DFT results

According to r²SCAN, an In atom (neighbours O at 2.06, 2.09, 2.11 and 2.17 Å; nearest metal Zn at 2.98 Å; 2.07 Å from the defect) at an O vacancy (charge +1; the missing O was bonded to 3 In and 1 Ga; nearest metals In at 2.1 Å, In at 2.2 Å, In at 2.3 Å, Ga at 2.3 Å and Ga at 3.3 Å) in amorphous InGaZnO4 (remark: a learned potential made the glass; it may ionize in a larger cell; this form is never the stable one in HSE06) has a s-projected atomic spin population (PAW sphere) of 0.029 electrons, a spin-up minus spin-down p occupancy of the atom's PAW sphere of 0.024 electrons and an on-site d spin population (PAW sphere) of 0.009 electrons.